Simulation summary

Ru(0001)-p(2×2)-O (θ = 1/4, hcp sites), O atom (bonded to W, and to Ru of the surface) of intact adsorbed WOCl4, coverage 0.99 × 10¹⁴ cm⁻² | r2SCAN+rVV10 (remark: at best metastable, as a reacted form is lower) | bond length O-W: 1.75 Å | bond length O-Ru (to the surface): 2.20 Å | height above the adsorbate-free surface's top heavy atom: 1.0 Å